Calculated properties

Calculations on an N atom (in C9H24N3Zr; bonded to 2 C and Zr; one of 3 alike) of the adsorbed product of the step O-H* + Zr(NEtMe)4 → O-Zr(NEtMe)3* + HNEtMe on α-cristobalite SiO$_{2}$(101) slab with single (Q3) silanols at a coverage of 4.9 nm⁻² (coverage 0.61 × 10¹⁴ cm⁻²) with r²SCAN ΔSCF on r²SCAN+rVV10 geometries (remark: its lab check passed, but had no case like this; the product may have lower forms) yield a BE(N 1s) relative to E$_{vac}$ of the surface prior to adsorption (single-line experimental calibration) of 402.92 eV.
With r²SCAN+rVV10, we obtain for a shorted FeCAP made of (001)-oriented Pca21 Hf$_{0.5}$Zr$_{0.5}$O$_{2}$ and W(110) electrodes (8 cation planes thick, ordered alloy, bcc W strained to fit the film, abrupt single-domain model, polarization counted from cubic fluorite, with 1/2 O removed and 1/2 N added for each outermost cation at its top interface, polarized away from the top interface) (remark: not checked against measurements; includes any change in the interface's reconstruction) an energy change from the stoichiometric interface (relative to O2 and N2 at 0 K, uncorrected) of 1.98 eV per O replaced.
With optB88-vdW//rev-vdW-DF2, we obtain for the reaction NbH3Cp2* → NbH3(Cp)* + (Cp)* on Si-terminated NbSi2(10-12) (remark: this method puts whole depositions too far uphill; the surface itself rearranges) a ΔE$_{rxn}$ (species adsorbed separately) of -1.28 eV.
With transition-state theory on ωB97M(2)//ωB97M-V, we obtain for the gas-phase reaction W(OEt)5 → W(OH)(OEt)4 + C2H4 (remark: not checked against measurements) a log10 k∞ (s⁻¹) at 200 °C of -12.9, a log10 k∞ (s⁻¹) at 300 °C of -8.3 and a log10 k∞ (s⁻¹) at 400 °C of -5.0.
Calculations on an O atom (bonded to 2 In and 2 Ga; to 1 In, 2 Ga and 1 Zn without the defect; 2.62 Å from the defect) at interstitial H (charge -1; as H on metal; nearest metals Zn at 1.7 Å, Ga at 1.7 Å, Zn at 2.3 Å, Zn at 2.7 Å and Ga at 3.1 Å) in amorphous mixed oxide of indium, gallium and zinc in the atomic proportions 4:1:1 with LAK on r²SCAN geometries (remark: such values missed their lab check; a learned potential made the glass; usually not the lowest form at this charge) yield a C_Q (e²qQ/h) of ¹⁷O of 2.87 MHz.
Calculations on interstitial Fe in alpha-Al2O3 (space group R-3c) (charge +3, spin 1/2, about Ci symmetry, nucleus: O with 1 Fe at 1.88 Å and 4 Al at 1.91 to 2.15 Å, 1.88 Å from the atom with the most spin, mean of 2 alike) with PBEsol on HSE06 geometries yield a ¹⁷O isotropic hyperfine coupling constant of -0.12 MHz, an anisotropic part b of the ¹⁷O hyperfine interaction (A∥ = a$_{iso}$ + 2b) of -4.32 MHz, a ¹⁷O quadrupolar coupling constant C$_{Q}$ of -3.11 MHz and a Voronoi atomic spin population ρ of 0.013 electrons.
With transition-state theory on ωB97M-V//r²SCAN+rVV10, we obtain for HfCl4 adsorbed on a full inhibitor layer of (dimethylamino)trimethylsilane (bound by SiMe3(NMe2) → SiC3H9* + C2H6N*; 0.8 per nm²) on bare a-HfO$_{2}$ (1.19 nm² supercell) (remark: not checked against measurements; one patch of a glass that a learned potential made; with estimated vibrations) an activation energy of non-dissociative desorption at 250 °C (Arrhenius) of 3.34 eV, a log10 of the molecular desorption rate constant in s⁻¹ at 150 °C of -22.6, a log10 of the molecular desorption rate constant in s⁻¹ at 250 °C of -15.0 and a log10 of the molecular desorption rate constant in s⁻¹ at 350 °C of -9.9.
With r²SCAN+rVV10, we obtain for a Cl atom (in AlCl2H5HfN3; bonded to Al) of the adsorbed product of the step Hf-N-H* + AlCl3 → Hf-N-AlCl2* + HCl (earlier: HfCl4 binds at N-H and loses Cl as HCl, then NH3 replaces the grafted group's Cl with NH2, releasing HCl (three times)) on Si$_{3}$N$_{4}$(0001) (β phase, NH$_{2}$: 6.0 nm⁻², NH: 6.0 nm⁻²) (coverage 0.67 × 10¹⁴ cm⁻²) (remark: the product may have lower forms) an interatomic distance between bonded Cl and Al atoms of 2.13 angstrom and a z − z(top heavy atom of the adsorbate-free surface) of 4.7 angstrom.